At the optB88-vdW//rev-vdW-DF2 level, Ni(iPr-dad)2 adsorbed on Al/Ni-terminated NiAl(110) (iPr-dad: 1,4-diisopropyl-1,4-diazabutadiene) (remark: the same calculation in rev-vdW-DF2 missed its lab check) shows an adsorption energy (negative values indicate binding) of -1.39 eV and a formation energy (reference phases: Ni(s), CH$_4$(g), NH$_3$(g), H$_2$(g)) of 14.02 eV.
At the RPBE-D3//r2SCAN+rVV10 level, hexafluorobutadiene adsorbed on Si(111), with one CH3 on each top Si atom (0.87 intact molecules per nm²) (remark: not checked against measurements) shows an E$_{ads}$ (negative for stable adsorption) of -0.24 eV.
At the ωB97M-V//r2SCAN+rVV10 level, Ge(100)-(2×1) with one H on each dimer atom and adsorbed ClF$_3$ (0.78 intact molecules per nm²) (remark: not checked against measurements; at best metastable, as a reacted form is lower in r2SCAN+rVV10) shows an E$_{ads}$ (negative for stable adsorption) of 0.12 eV.
At the r2SCAN+rVV10 level, Y(MeCp)3 adsorbed on bare Cu(111) (0.67 intact molecules per nm²) (remark: this method missed its lab check) shows an E$_{ads}$ (negative for stable adsorption) of -1.32 eV.
According to r2SCAN+rVV10//rev-vdW-DF2, CH$_2$NH on Mo(110) (remark: the same calculation in rev-vdW-DF2 missed its lab check) has an adsorption energy (negative values indicate binding) of -2.92 eV and a ΔE$_f$ (vs. CH$_4$(g), NH$_3$(g), H$_2$(g)) of -0.24 eV.
According to r2SCAN+rVV10, SiF4 adsorbed on fluorinated rutile TiO2(110), with 5.2 terminal F and 5.2 bridging F per nm² (coverage 0.87 per nm², intact) (remark: not checked against measurements; depends on the slab's thickness; the surface is metastable, as it has a lower form) has an E$_{ads}$ (negative for stable adsorption) of -0.32 eV.
According to rev-vdW-DF2, SiF3I adsorbed on Mo/Si-terminated tetragonal MoSi2(110) (remark: this method missed its lab check) has an adsorption energy (negative values indicate binding) of -0.80 eV and a formation energy referenced to gas-phase HF, SiH$_4$, HI and H$_2$ of -5.22 eV.
At the r2SCAN+rVV10 level, NH$_3$ adsorbed on Ru(0001) precovered with 1 ML H in fcc hollows (0.99 intact molecules per nm²) (remark: not checked against measurements) shows an E$_{ads}$ (negative for stable adsorption) of -0.40 eV.
According to ωB97M-V//r2SCAN+rVV10, atomic Cl adsorbed on hydroxylated α-Al2O3(0001), with 15.3 bridging OH per nm² (surface concentration 0.73E14 cm-2) (remark: not checked against measurements) has an E$_{ads}$ (negative for stable adsorption) of -0.72 eV and an adsorption energy relative to ½ Cl$_2$ of 0.53 eV.
According to optB88-vdW//rev-vdW-DF2, Ni(Me-amd)2 adsorbed on Ni-terminated δ-Ni2Si(100) (axes b < a < c) precovered with 6.4 CH3 per nm² (1.57 nm² cell, Me-amd: N,N'-dimethylacetamidinate) (remark: the same calculation in rev-vdW-DF2 missed its lab check on clean surfaces; the surface itself rearranges; the layer rearranges into a higher form than its reference, and a lower one may exist) has an adsorption energy (negative values indicate binding) of -2.15 eV and a change in adsorbate binding energy from the clean surface (positive = weakened, negative = strengthened) of 2.24 eV.
According to r2SCAN+rVV10//rev-vdW-DF2, Mo/N-terminated β-Mo$_2$N(001) with adsorbed MoOBr (remark: the same calculation in rev-vdW-DF2 missed its lab check) has an adsorption energy (negative values indicate binding) of -5.99 eV and a formation energy (reference phases: Mo(s), HBr(g), H$_2$O(g), H$_2$(g)) of -2.79 eV.
At the r2SCAN+rVV10 level, SiHMe3 adsorbed on chlorinated monoclinic HfO2(-111), with 2.3 terminal Cl and 6.9 bridging Cl per nm² (coverage 0.76 per nm², intact) (remark: not checked against measurements) shows an E$_{ads}$ (negative for stable adsorption) of -0.39 eV.
According to RPBE-D3//r2SCAN+rVV10, α-quartz SiO$_2$(0001) (9.7 geminal silanols per nm²) with adsorbed SiCl$_4$ (0.70 intact molecules per nm²) (remark: the same calculation in r2SCAN+rVV10 missed its lab check) has an E$_{ads}$ (negative for stable adsorption) of -0.31 eV.
At the r2SCAN+rVV10 level, SiMe3(NMe2) adsorbed on bare Pd(111) (coverage 0.95 per nm², intact) (remark: this method missed its lab check) shows an E$_{ads}$ (negative for stable adsorption) of -1.54 eV.
At the RPA@PBEsol//r2SCAN+rVV10 level, H$_2$S adsorbed on the fluorinated wurtzite ZnO(10$\bar{1}$0) surface with a surface F density of 11.9 nm⁻² (0.75 intact molecules per nm²) (remark: not checked against measurements; the surface is metastable, as it has a lower form; a bond of the surface opens) shows an E$_{ads}$ (negative for stable adsorption) of -0.61 eV.
At the HSE06-D3//r2SCAN+rVV10 level, SiMe2(NMe2)2 adsorbed on Si0.5Ge0.5(100)-(2×1), with one H on each dimer atom (0.82 intact molecules per nm²) (remark: not checked against measurements; one random arrangement of the alloy) shows an E$_{ads}$ (negative for stable adsorption) of -0.67 eV.
According to RPBE//rev-vdW-DF2, surface-bound Al(2,4-pentanedionate)Cl$_2$ on CoAl (110), Al/Co-terminated (acac: acetylacetonate) (remark: the same calculation in rev-vdW-DF2 missed its lab check) has an adsorption energy (negative values indicate binding) of 0.28 eV and a formation energy w.r.t. Al(s) + CH$_4$(g) + H$_2$O(g) + HCl(g) + H$_2$(g) of 2.52 eV.
At the optB88-vdW//rev-vdW-DF2 level, cyclo[C(CH2CH3)(SiCl3)CHCHCHCH] adsorbed on Ni/Si-terminated NiSi(111) (remark: the same calculation in rev-vdW-DF2 missed its lab check) shows an adsorption energy (negative values indicate binding) of -1.75 eV and a formation energy referenced to gas-phase CH$_4$, SiH$_4$, HCl and H$_2$ of 2.76 eV.
According to ωB97M-V//r2SCAN+rVV10, NH$_3$ on hydroxylated bixbyite Y$_2$O$_3$(111) with 3.1 bridging OH per nm² (0.52 intact molecules per nm²) (remark: not checked against measurements; a bond of the surface opens) has an E$_{ads}$ (negative for stable adsorption) of -0.84 eV.
According to HSE06-D3//r2SCAN+rVV10, EtSH adsorbed on AlN(0001), with NH2 on three in four of the top Al atoms and NH3 on the rest (1.00 intact molecules per nm²) (remark: not checked against measurements; the slab has an unscreened polarization field) has an E$_{ads}$ (negative for stable adsorption) of -0.42 eV.
At the optB88-vdW//rev-vdW-DF2 level, H$_2$ adsorbed at the Al-terminated γ-TiAl(110) surface (remark: the same calculation in rev-vdW-DF2 missed its lab check) shows an adsorption energy (negative values indicate binding) of -0.06 eV.
According to RPA+rSE@PBEsol//r2SCAN+rVV10, AlCl3 adsorbate on 4H-SiC(000-1) with a complete C–H termination layer (non-dissociative adsorption, θ = 1.02 nm⁻²) (remark: not checked against measurements; counts from the monomer, though the vapour can be largely dimers) has an E$_{ads}$ (negative for stable adsorption) of -0.45 eV.
At the RPBE-D3//r2SCAN+rVV10 level, dicobalt hexacarbonyl tert-butylacetylene adsorbed on β-Si3N4(0001) with 6.0 F and 6.0 NH per nm² (0.67 intact molecules per nm²) (remark: not checked against measurements) shows an E$_{ads}$ (negative for stable adsorption) of -0.78 eV.
According to rev-vdW-DF2//r2SCAN+rVV10, CH$_4$ on pristine rutile-type SnO$_2$(110) (0.78 intact molecules per nm²) (remark: depends on the slab's thickness) has an E$_{ads}$ (negative for stable adsorption) of -0.29 eV.